DFT results

At the DFT (PBEsol) level, InSbSeTe2 (space group Imm2) shows a density of electronic states g(E) within roughly 0.4 eV on either side of the Fermi level of 0.448 states/eV per atom. At the DFT (PBEsol) level, a zinc-for-silver substitution (Zn_Ag) (site 2 of 3) in Ag3Sb (space group Pmm2) (doped with 16.7% zinc and biaxially strained by -0.5% in the (001) plane) shows a density of electronic states g(E) within roughly 0.4 eV on either side of the Fermi level of 0.283 states/eV per atom. At the DFT (r2SCAN) level, Sc2PBr3 (space group P4/mmm) shows a density of electronic states g(E) within roughly 0.4 eV on either side of the Fermi level of 0.292 states/eV per atom. At the PW91 level, hcp Li (space group P6_3/mmc) shows a density of electronic states g(E) within roughly 0.4 eV on either side of the Fermi level of 0.463 states/eV per atom. At the DFT (PBE) level, a neutral H vacancy in fluorite-type LuH2 (space group Fm-3m) (24-atom cell) shows a density of electronic states g(E) within roughly 0.4 eV on either side of the Fermi level of 0.234 states/eV per atom. According to DFT (PBEsol), WSiC2 (space group P63mc) has a density of electronic states g(E) within roughly 0.4 eV on either side of the Fermi level of 0.452 states/eV per atom. At the LAK level, Y3Sc3FeSb2 (space group Amm2) shows a density of electronic states g(E) within roughly 0.4 eV on either side of the Fermi level of 0.867 states/eV per atom. According to DFT (PBEsol), CoPd2Ni (space group Pmm2) has a density of electronic states g(E) within roughly 0.4 eV on either side of the Fermi level of 1.196 states/eV per atom, a spin polarisation in the vicinity of the Fermi level of -63.24 % and a largest atomic spin magnetic moment of 1.973 Bohr magnetons.